Formula & Symmetry & Case & Theory & Result & lab value \\
\hline
Ca2SnZnO4 & P2/m & at 16 GPa & PBEsol & photon energy at which the absorption coefficient reaches 10 μm⁻¹ 1.714 eV; reflectance (589 nm) 24.07 %; RI at 589 nm 2.548; 589 nm extinction coefficient 0.913; RI at 193 nm 2.109; 193 nm extinction coefficient 1.381 & - \\
KNbO3 & Pm-3m & +1% uniaxial deformation along [001] & PBEsol & photon energy at which the absorption coefficient reaches 10 μm⁻¹ 2.374 eV; reflectance (589 nm) 24.59 %; RI at 589 nm 2.967; 589 nm extinction coefficient 0.031; RI at 193 nm 1.731 & unstrained KNbO3 (Amm2): refractive index 2.2 (single crystal, at 633 nm) \\
Nb2O6Pb & Pmma & in the unit cell of BaNb2O6 & PBEsol & photon energy at which the absorption coefficient reaches 10 μm⁻¹ 2.846 eV; reflectance (589 nm) 23.80 %; RI at 589 nm 2.905; 589 nm extinction coefficient 0.000; RI at 193 nm 1.482; 193 nm extinction coefficient 1.417 & unstrained Nb2O6Pb (changbaiite (trigonal), R3m): refractive index 2.485 (at 589 nm, along c) \\
Ca3F2Sn & Cmcm & pressure: 1 GPa & r²SCAN & photon energy at which the absorption coefficient reaches 10 μm⁻¹ 1.691 eV; reflectance (589 nm) 51.16 %; RI at 589 nm 3.710; 589 nm extinction coefficient 2.863; RI at 193 nm 0.946; 193 nm extinction coefficient 1.216 & - \\
GaInS2Se & Cmc21 & - & r2SCAN+D3(BJ) & photon energy at which the absorption coefficient reaches 10 μm⁻¹ 3.002 eV; reflectance (589 nm) 24.14 %; RI at 589 nm 2.931; 589 nm extinction coefficient 0.007; RI at 193 nm 2.300; 193 nm extinction coefficient 2.096 & - \\
AlGaSSeTe & P1 & (100) in-plane biaxial strain of -0.5% & HSE06 & photon energy at which the absorption coefficient reaches 10 μm⁻¹ 3.372 eV; reflectance (589 nm) 20.87 %; RI at 589 nm 2.682; 589 nm extinction coefficient 0.000; RI at 193 nm 2.447; 193 nm extinction coefficient 2.229 & - \\
Ti4Co3IrSb4 & P-43m & - & RS-DDH & photon energy at which the absorption coefficient reaches 10 μm⁻¹ 1.924 eV; reflectance (589 nm) 57.67 %; RI at 589 nm 6.848; 589 nm extinction coefficient 1.769; RI at 193 nm 1.669; 193 nm extinction coefficient 2.161 & - \\
CS14 & R-3m & - & HSE06+D3 & photon energy at which the absorption coefficient reaches 10 μm⁻¹ 3.869 eV; reflectance (589 nm) 12.93 %; RI at 589 nm 2.123; 589 nm extinction coefficient 0.000; RI at 193 nm 1.417; 193 nm extinction coefficient 0.896 & - \\
F3P & Ama2 & - & r2SCAN+D3(BJ) & photon energy at which the absorption coefficient reaches 10 μm⁻¹ 6.436 eV; reflectance (589 nm) 3.593 %; RI at 589 nm 1.468; 589 nm extinction coefficient 0.000; RI at 193 nm 2.188; 193 nm extinction coefficient 0.121 & - \\
As2CsMg3PZn & Pmm2 & under biaxial strain of -1.5% in the (010) plane, other dimensions fixed & GW (G0W0@r2SCAN) & photon energy at which the absorption coefficient reaches 10 μm⁻¹ 3.200 eV; reflectance (589 nm) 24.49 %; RI at 589 nm 2.958; 589 nm extinction coefficient 0.046; RI at 193 nm 1.454; 193 nm extinction coefficient 2.348 & - \\
Ni2In-type BaF2 & - & pressure: 8 GPa & HSE06 & photon energy at which the absorption coefficient reaches 10 μm⁻¹ 9.220 eV; reflectance (589 nm) 5.617 %; RI at 589 nm 1.621; 589 nm extinction coefficient 0.000; RI at 193 nm 1.729; 193 nm extinction coefficient 0.000 & BaF2 (Fm-3m) at ambient pressure: refractive index 1.46 (infrared optical material) \\
F4O2Rb2Te & I4/m & - & evGW@r2SCAN & photon energy at which the absorption coefficient reaches 10 μm⁻¹ 9.421 eV; reflectance (589 nm) 2.871 %; RI at 589 nm 1.408; 589 nm extinction coefficient 0.000; RI at 193 nm 1.467; 193 nm extinction coefficient 0.000 & - \\
anatase TiO2 & I41/amd & - & MS0 & photon energy at which the absorption coefficient reaches 10 μm⁻¹ 3.505 eV; reflectance (589 nm) 19.51 %; RI at 589 nm 2.583; 589 nm extinction coefficient 0.000; RI at 193 nm 1.944; 193 nm extinction coefficient 1.051 & refractive index 2.5612 (anatase, at 589.3 nm) \\
hexagonal MoSi2 & - & -0.5% uniaxial deformation along [11-20] & r²SCAN & photon energy at which the absorption coefficient reaches 10 μm⁻¹ 1.342 eV; reflectance (589 nm) 55.19 %; RI at 589 nm 5.527; 589 nm extinction coefficient 2.594; RI at 193 nm 2.534; 193 nm extinction coefficient 3.666 & unstrained MoSi2 (C11b, I4/mmm): refractive index 4.734 (single crystal, at 590.4 nm, in the basal plane, ellipsometry) \\
CrO6Sn2 & P42/mnm & -2.4% [110] uniaxial strain, lateral dimensions fixed & v2-sregTM & photon energy at which the absorption coefficient reaches 10 μm⁻¹ 1.748 eV; reflectance (589 nm) 18.16 %; RI at 589 nm 2.338; 589 nm extinction coefficient 0.533; RI at 193 nm 1.887; 193 nm extinction coefficient 1.191 & - \\
CuIn2NaSe4 & Fmm2 & - & HSE06 & photon energy at which the absorption coefficient reaches 10 μm⁻¹ 2.271 eV; reflectance (589 nm) 23.49 %; RI at 589 nm 2.826; 589 nm extinction coefficient 0.368; RI at 193 nm 2.327; 193 nm extinction coefficient 1.585 & - \\